monoclinic ScCs3ICl5 (space group Cc, no. 9) | derived from HSE06, and from the study of self-trapping (r2SCAN+rVV10, with the carrier's self-interaction removed) | calculated band-gap energy reduced by the depth of the small hole polaron level 2.40 eV